We ran HSE06 on r2SCAN+rVV10 geometries on a bilayer of WSSe (S-W-Se from the bottom) on MoSSe (Se-Mo-S from the bottom) in AbA BcB stacking (sites lettered from the bottom, anions in capitals, strained to a common lattice) (remark: not checked against measurements) and found that its calculated band gap is 1.33 eV.

We ran scalar-relativistic r2SCAN on an isolated system of one neutral lithium atom and one neutral nitrogen atom (lowest electronic state found, relative to the separate atoms) (remark: not checked against measurements) and found that its interaction energy (0.6 Å apart) is 35.65 eV, its interaction energy (0.7 Å apart) is 22.86 eV, its interaction energy (0.8 Å apart) is 15.42 eV, its interaction energy (0.9 Å apart) is 10.50 eV, its interaction energy (1 Å apart) is 7.089 eV and its interaction energy (1.1 Å apart) is 4.492 eV.

We ran r2SCAN+rVV10 on the reaction B-O + H2O → B-OH + H-O of one molecule with one B-O bond in borosilicate glass (Si30B8O72 model, Si:B = 15:4) (mean over 3 typical bonds) (remark: barely checked against measurements; the glass is a bond-switching model; probably about 0.2 eV too low, to judge by coupled cluster on molecules) and found that its transition-state energy (relative to the free gas and the empty glass) is 0.67 eV and its activation barrier (from the molecule's lowest state beside the bond) is 1.19 eV.

When a C atom (bonded to H, O and 2 C) of intact adsorbed AlMe2(OiPr) on amorphous HfO2 with 6.7 OH groups/nm² (coverage 0.84 per nm²) is calculated with HSE06 ΔSCF on r2SCAN+rVV10 geometries (remark: not checked against measurements; one small patch, and a learned potential made the glass), the core-level C 1s binding-energy shift (relative to C bonded to H, O and 2 C in gaseous AlMe2(OiPr)) is -1.08 eV.

When a native B interstitial (B_i) in zinc blende BN (charge -1, atom: B with 1 N at 1.32 Å and 2 B at 1.52 to 1.53 Å, part of the defect) is calculated with HSE06 ΔSCF on r2SCAN geometries (remark: such values missed their lab check, which had only other elements), the core-level B 1s binding-energy shift (relative to the perfect crystal) is -5.45 eV.

When N on O's site next to a vacancy of O in rutile SnO2 (P42/mnm) (charge +2, spin 1/2, about C2v symmetry, nucleus: O with 3 Sn at 2.06 to 2.08 Å, 2.99 Å from the atom with the most spin, mean of 4 alike) is calculated with HSE, the isotropic ¹⁷O hyperfine coupling a is -0.09 MHz, the axial ¹⁷O hyperfine coupling b (A∥ = a + 2b) is -1.34 MHz, the quadrupole coupling eQVzz/h of ¹⁷O is 6.34 MHz, the field-gradient asymmetry η is 0.06, the net spin on the atom (in its Voronoi cell) is 0.005 electrons and the net p spin on the atom (in its PAW sphere) is 0.004 electrons.

When the gas-phase dissociative electron attachment e⁻ + BCl2(NEt2) → BCl(NEt2)⁻ + Cl is calculated with PBE0-D3(BJ)//ωB97X-D3(BJ) (remark: not checked against measurements), the thermochemical threshold energy at 0 K is 4.69 eV.

When an In atom (bonded to 6 O; to 7 O without the defect; 2.49 Å from the defect) at interstitial H (charge +1; as a hydroxyl; nearest metals Ga at 2.4 Å, In at 2.5 Å, Ga at 2.5 Å, In at 2.5 Å and In at 2.6 Å) in amorphous In-Ga-O with In:Ga = 3:1 is calculated with r²SCAN (remark: such values missed their lab check, which had only other elements; a learned potential made the glass; the structure isn't a minimum in HSE06), the quadrupole coupling C_Q of ¹¹⁵In is -236 MHz and the field-gradient asymmetry η is 0.60.